Simulation summary

We ran DFT (r2SCAN) on YCuGa2 in Cmcm and found that its real part of the dielectric constant at a wavelength of 633 nm is 3.7 and its imaginary permittivity ε″ at 633 nm is 25.

We ran DFT (r2SCAN) on YPd$_8$Ga$_4$ in I4/mmm, tetragonal and found that its real part of the dielectric constant at a wavelength of 633 nm is -5.7 and its imaginary permittivity ε″ at 633 nm is 17.

When La$_2$Rh$_3$ZnGa$_4$ in P$\bar{4}$m2, tetragonal is calculated with DFT (r2SCAN), the real part of the dielectric constant at a wavelength of 633 nm is -4.5 and the imaginary permittivity ε″ at 633 nm is 18.

When Y$_2$CuIn$_8$ in P4/mmm, tetragonal is calculated with DFT (r2SCAN), the real part of the dielectric constant at a wavelength of 633 nm is -18 and the imaginary permittivity ε″ at 633 nm is 28.

When BaRh$_2$In$_2$ in C2/m, monoclinic is calculated with DFT (r2SCAN), the real part of the dielectric constant at a wavelength of 633 nm is -5.4 and the imaginary permittivity ε″ at 633 nm is 19.

We ran DFT (r2SCAN) on MgNbNi2 in P4/mmm and found that its real part of the dielectric constant at a wavelength of 633 nm is -7.0 and its imaginary permittivity ε″ at 633 nm is 17.

We ran DFT (r2SCAN) on ScHfPt$_4$Ge$_2$ in Amm2, orthorhombic and found that its real part of the dielectric constant at a wavelength of 633 nm is 14 and its imaginary permittivity ε″ at 633 nm is 20.

We ran DFT (r2SCAN) on Pd$_3$Pt$_2$In$_4$ in C2/m, monoclinic and found that its real part of the dielectric constant at a wavelength of 633 nm is -5.4 and its imaginary permittivity ε″ at 633 nm is 9.4.

When HfNbMo$_6$ in Amm2, orthorhombic is calculated with DFT (r2SCAN), the real part of the dielectric constant at a wavelength of 633 nm is -2.5 and the imaginary permittivity ε″ at 633 nm is 27.

We ran DFT (r2SCAN) on Mg3Ru3Ga2B in P-62m and found that its real part of the dielectric constant at a wavelength of 633 nm is 4.1 and its imaginary permittivity ε″ at 633 nm is 18.

When Pd4Au5Zn2 in P2/m is calculated with DFT (r2SCAN), the real part of the dielectric constant at a wavelength of 633 nm is -5.9 and the imaginary permittivity ε″ at 633 nm is 16.

When Y$_4$Bi$_3$P in Cmmm, orthorhombic is calculated with r²SCAN+rVV10, the real part of the dielectric constant at a wavelength of 633 nm is 7.6 and the imaginary permittivity ε″ at 633 nm is 11.

When Sr$_2$Pd$_3$PtSn$_4$ in P$\bar{4}$m2, tetragonal is calculated with DFT (r2SCAN), the real part of the dielectric constant at a wavelength of 633 nm is -10 and the imaginary permittivity ε″ at 633 nm is 9.4.

We ran r²SCAN+rVV10 on CsCdBi in P4/nmm and found that its real part of the dielectric constant at a wavelength of 633 nm is 16 and its imaginary permittivity ε″ at 633 nm is 7.7.

We ran DFT (r2SCAN) on YGa2Sb in P4/mmm and found that its real part of the dielectric constant at a wavelength of 633 nm is -16 and its imaginary permittivity ε″ at 633 nm is 31.

When Y2PtAu in Pmc21 is calculated with DFT (r2SCAN), the real part of the dielectric constant at a wavelength of 633 nm is -4.0 and the imaginary permittivity ε″ at 633 nm is 12.

We ran r²SCAN+rVV10 on La$_2$NTe in P4/nmm, tetragonal and found that its real part of the dielectric constant at a wavelength of 633 nm is 3.3 and its imaginary permittivity ε″ at 633 nm is 2.4.

When Ca$_2$In in P6$_3$/mmc, hexagonal is calculated with DFT (r2SCAN), the real part of the dielectric constant at a wavelength of 633 nm is -7.7 and the imaginary permittivity ε″ at 633 nm is 15.

When Rh$_3$In$_2$Sb in Cmcm, orthorhombic is calculated with DFT (r2SCAN), the real part of the dielectric constant at a wavelength of 633 nm is -5.9 and the imaginary permittivity ε″ at 633 nm is 17.

We ran DFT (r2SCAN) on Sc$_2$ZrGa$_2$ in P4/mbm, tetragonal and found that its real part of the dielectric constant at a wavelength of 633 nm is -1.8 and its imaginary permittivity ε″ at 633 nm is 11.

When Mo4GaGeC2 in P-6m2 is calculated with DFT (r2SCAN), the real part of the dielectric constant at a wavelength of 633 nm is -3.8 and the imaginary permittivity ε″ at 633 nm is 20.

We ran DFT (r2SCAN) on BaZnGa in Cmce and found that its real part of the dielectric constant at a wavelength of 633 nm is -5.9 and its imaginary permittivity ε″ at 633 nm is 8.8.

When Hf$_3$Pd$_5$ in P4/mmm, tetragonal is calculated with DFT (r2SCAN), the real part of the dielectric constant at a wavelength of 633 nm is 4.2 and the imaginary permittivity ε″ at 633 nm is 8.1.

We ran DFT (r2SCAN) on B2 FeCo and found that its real part of the dielectric constant at a wavelength of 633 nm is -0.85 and its imaginary permittivity ε″ at 633 nm is 19.